Computed values

- α-cristobalite SiO<sub>2</sub>(101) surface with a single-silanol density of 4.9 nm⁻², reaction O-[C3H9Si]* + Ru(EtCp)2 → O-Ru(EtCp)* + [C3H9Si]EtCp (Ru(EtCp)2 = bis(ethylcyclopentadienyl)ruthenium) at a full inhibitor layer of (dimethylamino)trimethylsilane (bound by SiMe3(NMe2) + H* → SiC3H9* + C2H7N; 2.5 per nm²), A = 1.63 nm² per cell: r²SCAN+rVV10 (remark: not checked against measurements; from a constrained structure, not a true saddle) transition-state energy (relative to the separated reactants) 4.47 eV, activation barrier (from the adsorbed state) 5.10 eV
- substitutional F at the O site in low-density amorphous InGaZnO<sub>4</sub> (ρ = 4.75 g/cm³), on O site, pre-defect bond distances to Ga/In/In = 1.82/2.15/2.16 Å: HISS (remark: a learned potential made the glass; not checked against measurements; one site in one model) reaction energy of filling the O vacancy (negative if favourable) (from ½F2, charge 0 when empty and +1 when filled, Fermi level at the conduction band minimum) -4.25 eV, reaction energy of filling the O vacancy (negative if favourable) (from ½F2, charge +2 when empty and +1 when filled, Fermi level at the conduction band minimum) -5.48 eV